Formula & Space group & Method & Deformation potential Ξ of the conduction band [eV] \\
\hline
Y3GaS6 & Cmc21 & strained cells' levels (r2SCAN, without spin-orbit coupling) & 2.1 \\